DFT results

| formula | symmetry | method | density of states at the Fermi level [per eV per atom] |
|---|---|---|---|
| Y2GeS | I41/amd | r2SCAN | 0.14 |